## w-AlN, interstitial hydrogen neighboring zinc at the aluminum position (H_i–Zn_Al), net spin 0 μB at charge 0 and 1 μB at charge -1, in a metastable form at charge 0
DFT-r2SCAN results
remark: one charge is never the lowest (negative U); from an extrapolated curve; such values missed their lab check
structural relaxation energy of the q = -1 state from the atomic positions of the q = 0 state: 4.87 eV